{"formula": "Y-doped monoclinic HfO₂ (P21/c) with Y on 6.25% of cation sites and charge-compensating vacancies on 1.56% of O sites", "case": "clamped to the polar phase's (001) plane at +2% biaxial strain, in its own lowest orientation, one quasi-random Hf30Y2O63 cell", "xc": "r2SCAN+rVV10", "mean BEC of Y [e]": 3.91, "mean BEC of Hf [e]": 5.10, "mean BEC of O [e]": -2.56}
{"formula": "orthorhombic Pca2_1 HfO₂:Y (6.25% of cation sites) with compensating vacancies on 1.56% and additional uncompensated vacancies on 1.56% of the O sites", "case": "stress-free, one quasi-random Hf30Y2O62 cell", "xc": "r2SCAN+rVV10", "mean BEC of Y [e]": 4.03, "mean BEC of Hf [e]": 5.12, "mean BEC of O [e]": -2.61}
{"formula": "Y-doped monoclinic ZrO₂ (P21/c) with 6.25% of cation sites doped, charge-compensating O vacancies on 1.56% of O sites and uncompensated O vacancies on a further 1.56%", "case": "stress-free, one quasi-random Zr30Y2O62 cell", "xc": "r2SCAN+rVV10", "mean BEC of Y [e]": 3.96, "mean BEC of Zr [e]": 5.21, "mean BEC of O [e]": -2.65}
{"formula": "Y,Ti-codoped polar orthorhombic (Pca2_1) Hf₀.₅Zr₀.₅O₂ with Y on 6.25% and Ti on 3.12% of the cation sites and compensating vacancies on 1.56% of the O sites", "case": "stress-free, one quasi-random Zr15Hf14Y2TiO63 cell", "xc": "r2SCAN+rVV10", "mean BEC of Y [e]": 4.02, "mean BEC of Hf [e]": 5.22, "mean BEC of Zr [e]": 5.32, "mean BEC of Ti [e]": 4.86, "mean BEC of O [e]": -2.63}
{"formula": "P42/nmc tetragonal HfO₂, Y on 18.8% of cation sites, compensating O vacancies on 4.69% of O sites", "case": "stress-free, one quasi-random Hf26Y6O61 cell", "xc": "r2SCAN+rVV10", "remark": "the tetragonal cell is distorted, and is tetragonal only on average; nearer to cubic than to tetragonal", "mean BEC of Y [e]": 3.94, "mean BEC of Hf [e]": 5.19, "mean BEC of O [e]": -2.60}
{"formula": "monoclinic (P21/c) HfO2 with Y on 6.25% of the cation sites and Nb on 6.25% of the cation sites", "case": "clamped to the polar phase's (001) plane at 0% biaxial strain, in its own lowest orientation, one quasi-random Hf28Y2Nb2O64 cell", "xc": "r2SCAN+rVV10", "mean BEC of Y [e]": 3.96, "mean BEC of Hf [e]": 5.16, "mean BEC of Nb [e]": 6.17, "mean BEC of O [e]": -2.58}
{"formula": "polar orthorhombic (Pca21) ZrO2 with Y on 6.25% of the cation sites and compensating vacancies on 1.56% of the O sites", "case": "(001) film at -1% biaxial strain, one quasi-random Zr30Y2O63 cell", "xc": "r2SCAN+rVV10", "mean BEC of Y [e]": 4.00, "mean BEC of Zr [e]": 5.34, "mean BEC of O [e]": -2.67}
{"formula": "P42/nmc tetragonal HfO₂, Y on 12.5% of cation sites, compensating O vacancies on 3.12% of O sites", "case": "clamped to the polar phase's (111) plane at +2% biaxial strain, in its own lowest orientation, one quasi-random Hf28Y4O62 cell", "xc": "r2SCAN+rVV10", "remark": "the tetragonal cell is distorted, and is tetragonal only on average", "mean BEC of Y [e]": 3.93, "mean BEC of Hf [e]": 5.16, "mean BEC of O [e]": -2.58}